Mo(110)-(2×1)-O (0.5 ML, threefold hollow sites), reaction aniline → NHPh* + H* (by N-H scission, with the H going to the surface's O), surface cell area 1.12 nm² by r2SCAN+rVV10 -> Bader charge of the reacting Mo atom at the transition state 0.34 e, Bader charge of the reacting O atom at the transition state -1.17 e, Bader charge of the reacting N atom at the transition state -1.25 e, Bader charge of the reacting H atom at the transition state 0.59 e
clean (111) facet of Pt, reaction Mo(MeCp)(CO)2(NO) → Mo(MeCp)(CO)(NO)* + CO* (Mo(MeCp)(CO)2(NO) = dicarbonyl(methylcyclopentadienyl)(nitrosyl)molybdenum), surface cell area 1.07 nm² by r2SCAN+rVV10 (remark: its electronic state is in doubt) -> Bader charge of the reacting Mo atom at the transition state 1.52 e, Bader charge of the reacting C atom at the transition state 1.01 e
bare W(110), reaction Mo(CO)6 → Mo(CO)5* + CO* at a full inhibitor layer of bis(dimethylamino)dimethylsilane (bound by SiMe2(NMe2)2 → SiC4H12N* + C2H6N*; 1.3 per nm²), less one molecule per cell,, 1.48 nm² cell by r2SCAN+rVV10 (remark: an unconfirmed saddle) -> Bader charge of the reacting Mo atom at the transition state 1.30 e, Bader charge of the reacting C atom at the transition state 0.01 e